Simulation summary

## hydroxylated monoclinic HfO2(001) surface (7.6 bridging OH/nm²), N atom (bonded to 2 H and C, and to Hf of the surface; donating an H bond to O) of intact adsorbed aniline, coverage 0.95 per nm²
HSE06 ΔSCF on r2SCAN+rVV10 geometries results
remark: not checked against measurements
N 1s BE shift (ref. N bonded to 2 H and C in PhNH2 gas): -0.25 eV